Computed values

| crystal | space group | method | D_calc [g/cc] | DOS(E_F) [per eV per atom] |
|---|---|---|---|---|
| Li2MgGa2 | R-3m | DFT-PBEsol | 3.71 | 0.22 |